DFT results

When TmPtGe (space group Pnma) is calculated with r2SCAN, the formation energy is -1.24 eV per atom.

We ran r2SCAN+U+rVV10 on KTlMnCl₄ (space group P2₁/m, no. 11) and found that its formation energy is -1.64 eV per atom.

When Cs3Ac2US6 (space group C2/m) is calculated with r2SCAN+rVV10, the formation energy is -2.04 eV per atom.

We ran r2SCAN on AlB2-type BaGa2 (space group P6/mmm) and found that its formation energy is -0.58 eV per atom.

We ran r2SCAN on RaCeN2 (space group P63/mmc) and found that its formation energy is -1.12 eV per atom.

We ran r2SCAN on Ni₉Cu₂Ga (space group P4/mmm, no. 123) and found that its formation energy is -0.05 eV per atom.

When KAlO2 (space group Fd-3m) is calculated with r2SCAN, the formation energy is -2.73 eV per atom. Experimentally, KAlO2 (Pbca) has a formation enthalpy of -1141 kJ/mol (298 K).

We ran r2SCAN on CoNiCuAl (space group F4̄3m, no. 216) and found that its formation energy is -0.23 eV per atom.